DFT results

crystal  case  method  remark  result
amorphous HfO2 with 6.7 OH per 100 Å² of surface  reaction HfCl4 → HfCl3* + Cl* at a full inhibitor layer of butyltrihydroxysilane (bound by Si(nBu)(OH)3 + OH* → SiC4H11O3* + H2O; 4.2 per nm²), less one molecule per cell,, surface cell area 1.19 nm², p = 10 Pa  transition-state theory on HSE06-D3(BJ)//r2SCAN+rVV10  not checked against measurements; from a constrained structure, not a true saddle; one patch of a glass that a learned potential made; the inhibitors move aside, over an unknown barrier; the reference layer relaxed to a lower form; the top may be a constrained point on the way into the layer; with estimated vibrations  log k (base 10, k in s⁻¹) for the surface reaction from the adsorbed state at 250 °C 6.6
amorphous SiO2 with 4.1 OH per 100 Å² of surface  reaction O-H* + Si(NCO)4 → O-Si(NCO)3* + HNCO at a full inhibitor layer of (dimethylamino)trimethylsilane (bound by SiMe3(NMe2) + H* → SiC3H9* + C2H7N; 2.8 per nm²), 1.45 nm² supercell  r2SCAN+rVV10  one patch of a glass that a learned potential made; the slab has a lower form  Bader charge of the reacting O atom at the transition state -1.58 e; Bader charge of the reacting H atom at the transition state 0.59 e; Bader charge of the reacting Si atom at the transition state 3.29 e; Bader charge of the reacting N atom at the transition state -1.61 e
amorphous Al2O3 with 7.2 OH per nm², carrying the product of O-H* + RuCp2 → O-Ru(C5H5)* + CpH  reaction Ru(C5H5)* + H2 → RuH(C5H5)* + H* (with that H on an atom that held the fragment), 1.11 nm² cell, gas at 10 Pa  transition-state theory on rev-vdW-DF2//r2SCAN+rVV10  not checked against measurements; a bond of the adsorbed molecule is much longer than in the gas; one patch of a glass that a learned potential made; the slab has a lower form  Arrhenius activation energy referenced to the adsorbed state at 250 °C 0.95 eV; log k (base 10, k in s⁻¹) for the surface reaction from the adsorbed state at 250 °C 4.1; log10 of the one-way (forward) rate per site in s⁻¹ at 250 °C, with no reverse reaction -5.9
clean Co(0001)  reaction C4H10O3P* → C4H10O2P* + O* at a full inhibitor layer of butylphosphonic acid (bound by BuPO3H2 → PC4H10O3* + ½ H2; 5.4 per nm²), 1.47 nm² supercell  rev-vdW-DF2//r2SCAN+rVV10  r2SCAN+rVV10 missed its lab check on layers' densities and losses; the products may lie far above their lowest places  reaction energy before product desorption 1.40 eV
pristine (100) surface of TiN  reaction Ru(tmm)(CO)3 → Ru(tmm)(CO)2* + CO* (Ru(tmm)(CO)3 = tricarbonyl(trimethylenemethane)ruthenium) at a full inhibitor layer of acetone (bound by acetone → C3H5O* + ½ H2; 3.4 per nm²), surface cell area 1.78 nm², p = 10 Pa  transition-state theory on optB88-vdW//r2SCAN+rVV10  not checked against measurements; from a constrained structure, not a true saddle; its electronic state is in doubt; other bonds change too; the product can fall back, so it assumes a further step that takes 1 s; with estimated vibrations  log10 of the site-normalized net reaction rate in s⁻¹ at 150 °C, with competing channels neglected -17.4; log10 of the site-normalized net reaction rate in s⁻¹ at 250 °C, with competing channels neglected -16.7; log10 of the site-normalized net reaction rate in s⁻¹ at 350 °C, with competing channels neglected -16.1
clean Ru(0001)  reaction Ir(MeCp)(chd) → C12H14Ir* + H* (by C-H scission; Ir(MeCp)(chd) = (1,3-cyclohexadiene)(methylcyclopentadienyl)iridium), surface cell area 1.01 nm², p = 10 Pa  transition-state theory on r2SCAN+rVV10  this method missed its lab check on sticking probabilities; a higher saddle may lie on the way; crowded by its periodic images; the adsorbed molecule has a nearly broken bond; with estimated vibrations  Arrhenius activation energy referenced to the adsorbed state at 250 °C 1.17 eV; log10 of the attempt frequency for reaction from the adsorbed state in s⁻¹ at 250 °C 14.2; log k (base 10, k in s⁻¹) for the surface reaction from the adsorbed state at 250 °C 3.0
clean Cu(111)  reaction C4H9S* + H2 → Et2S + H* at a full inhibitor layer of diethyl sulfide (bound by Et2S → C4H9S* + ½ H2; 2.7 per nm²), surface cell area 1.48 nm², p = 10 Pa  transition-state theory on optB88-vdW//r2SCAN+rVV10  r2SCAN+rVV10 missed its lab check on layers' densities and losses; other bonds change too  Arrhenius activation energy for desorption of the gaseous product at 250 °C 0.81 eV; decadic logarithm of the rate constant for release of the gaseous product from the surface in s⁻¹ at 250 °C 9.9
clean W(110)  reaction C4H9S* → C4H9* + S* at a full inhibitor layer of butanethiol (bound by BuSH → C4H9S* + ½ H2; 6.1 per nm²), 1.48 nm² supercell  r2SCAN+rVV10  -  Bader charge of the reacting W atom at the transition state 0.39 e; Bader charge of the reacting C atom at the transition state -0.17 e; Bader charge of the reacting S atom at the transition state -0.83 e